Formula & Symmetry & Case & Method & Remark & Result \\
\hline
Li4OBrI & I4mm & - & SevenNet-l3i5 (machine-learned potential) & doubtful: it relaxed to a cell whose proportions differ from the given one's by over 8% & V/N 18.9 Å^3/atom \\
CdSn$_4$Te$_5$ & I4, #79 & - & DFT-PBEsol & - & lowest zone-center optical phonon frequency (negative if imaginary) 16.91 cm^-1 \\
AgNi$_2$In & P6$_3$/mmc, #194 & - & DFT-HSE06 & - & computed energy band gap 0.00 eV \\
Hf$_3$Se$_4$Te$_2$ & C2/m, #12 & -3% biaxial strain parallel to (100) & HSE06+D3(BJ) & - & density of states within about 0.2 eV of the Fermi energy 0.081 states/eV per atom; E$_{strain}$ 14.79 meV atom⁻¹; mean biaxial stress (tension positive) -3.036 GPa \\